First-principles data

According to r2SCAN+rVV10//rev-vdW-DF2, solid Ni(C14H20Si2) (C14H20Si2 has SMILES C[Si](C)(c1ccc[cH-]1)[Si](C)(C)[c-]1cccc1) (molecular crystal, space group P21/c, 8 formula units per primitive cell) (remark: the same calculation in rev-vdW-DF2 missed its lab check on differences between like compounds) has a static sublimation energy without vibrational contributions of 115.0 kJ mol⁻¹ and an enthalpy of sublimation at 298 K, estimated as the static sublimation energy minus 2RT of 110.0 kJ mol⁻¹.
According to r2SCAN-D4//rev-vdW-DF2, the sublimation 1/2 Mg2(C10H18N2P)4(s) → MgC20H36N4P2(g) (C10H18N2P has SMILES CC(C)(C)c1n[n-]c(C(C)(C)C)p1) (ordered representation of a disordered molecular crystal, in space group P21/c, primitive cell containing 2 formula units) (remark: the same calculation in rev-vdW-DF2 missed its lab check on differences between like compounds) has a static sublimation energy without vibrational contributions of 208.5 kJ mol⁻¹ and an enthalpy of sublimation at 298 K, estimated as the static sublimation energy minus 2RT of 203.6 kJ mol⁻¹.
At the r2SCAN+rVV10//rev-vdW-DF2 level, the sublimation Fe2(C9H20N3)2(hmds)2(s) → Fe2(C9H20N3)2(hmds)2(g) (C9H20N3 has SMILES CCN(CC)C(=[N-])N(CC)CC) (molecular crystal, sp. gr. P-1, Z(primitive) = 2) (remark: the same calculation in rev-vdW-DF2 missed its lab check on differences between like compounds; the crystal's bond lengths may be wrong, to judge by measurements) shows a static sublimation energy without vibrational contributions of 193.3 kJ mol⁻¹ and an enthalpy of sublimation at 298 K, estimated as the static sublimation energy minus 2RT of 188.3 kJ mol⁻¹.
According to r2SCAN-D4//rev-vdW-DF2, solid Al2Cu2(OiPr)10 (molecular crystal, space group P21/c, 2 formula units per primitive cell, an ordered model of a disordered crystal) (remark: the same calculation in rev-vdW-DF2 missed its lab check on differences between like compounds) has a static sublimation energy without vibrational contributions of 170.8 kJ mol⁻¹, an enthalpy of sublimation at 298 K, estimated as the static sublimation energy minus 2RT of 165.9 kJ mol⁻¹ and a D4 London dispersion contribution to the sublimation energy (no vibrations) of 122.6 kJ mol⁻¹.
According to r2SCAN+rVV10//rev-vdW-DF2, solid Mn(C17H29)(C13H23) (C17H29 has SMILES CC(C)(C)c1cc(C(C)(C)C)[c-](C(C)(C)C)c1, C13H23 has SMILES C=C(C=C([CH2-])C(C)(C)C)C(C)(C)C) (molecular crystal, space group P21/c, 4 formula units per primitive cell) (remark: the same calculation in rev-vdW-DF2 missed its lab check on differences between like compounds) has a static sublimation energy without vibrational contributions of 159.3 kJ mol⁻¹ and an enthalpy of sublimation at 298 K, estimated as the static sublimation energy minus 2RT of 154.4 kJ mol⁻¹.
According to rev-vdW-DF2, solid V(S2CNEt2)2O (molecular crystal, sp. gr. P21/c, Z(primitive) = 4) (remark: this method missed its lab check on differences between like compounds; this functional's sublimation energies depend on the pseudopotentials) has a static sublimation energy without vibrational contributions of 174.0 kJ mol⁻¹, an enthalpy of sublimation at 298 K, estimated as the static sublimation energy minus 2RT of 169.0 kJ mol⁻¹, a cohesive energy of the crystal relative to unrelaxed molecules of 183.7 kJ mol⁻¹ and an energy change on relaxing an isolated molecule from its crystal geometry of -9.8 kJ mol⁻¹.
At the r2SCAN+rVV10//rev-vdW-DF2 level, solid Sn(C5H8NS2)(tBu)2Cl (C5H8NS2 has SMILES S=C([S-])N1CCCC1) (molecular crystal, space group P21/c, 8 formula units per primitive cell, an ordered model of a disordered crystal) (remark: the same calculation in rev-vdW-DF2 missed its lab check on differences between like compounds) shows a static sublimation energy without vibrational contributions of 137.8 kJ mol⁻¹ and an enthalpy of sublimation at 298 K, estimated as the static sublimation energy minus 2RT of 132.8 kJ mol⁻¹.
According to r2SCAN+rVV10//rev-vdW-DF2, the sublimation 1/2 Mg2(hmds)2(C7H12N3)2(s) → MgC13H30N4Si2(g) (C7H12N3 has SMILES C1CN=C2[N-]CCCN2C1) (molecular crystal, space group Pbca, 4 formula units per primitive cell, an ordered model of a disordered crystal) (remark: the same calculation in rev-vdW-DF2 missed its lab check on differences between like compounds) has a static sublimation energy without vibrational contributions of 206.7 kJ mol⁻¹ and an enthalpy of sublimation at 298 K, estimated as the static sublimation energy minus 2RT of 201.7 kJ mol⁻¹.